Computed values

Compound; Space group; Case; Functional; Remark; Result; experiment
TiSnS4; Imma; P = 3 GPa; DFT (PBEsol); -; atomic volume 19.9 Å³/atom; -
cubic perovskite NaTaO3; -; -; DFT (r2SCAN); -; theoretical bandgap energy 2.76 eV; NaTaO3 (perovskite, Pnma): band gap 4.0 eV (powder, solid-state synthesis at 850 °C)
TaIrO4; Cmmm; -; DFT (PBE); -; E_f -1.79 eV per atom; -
Sn2GeSiO8; Pm; +0.5% biaxial strain in the (001) plane; r2SCAN+rVV10; -; theoretical lowest direct band-gap energy E_dir 1.739 eV; -
YInV2O8; I-4; -; DFT (PBE); -; E_f -2.48 eV per atom; -
h-BN; -; -; GW (G0W0 from PBE); -; theoretical bandgap energy 4.88 eV; band gap 6.0 eV (hexagonal)
TaNi; Pm-3m; with the lattice vectors of TaRu; DFT (r2SCAN); doubtful; "longitudinal sound velocity vl (polycrystalline) 3.786 km/s; transverse elastic wave velocity in the polycrystal 1.460 km/s; Debye temperature ΘD from the average sound velocity 196.6 K"; -
rhombohedral double perovskite Ba2BiTaO6; -; (0001) in-plane biaxial strain of -1%; MACE-MPA-0 (machine-learned potential); -; "ΔE vs. the undeformed cell 2.307 meV atom⁻¹; average in-plane stress (σxx + σyy)/2 (tensile > 0) -2.246 GPa"; -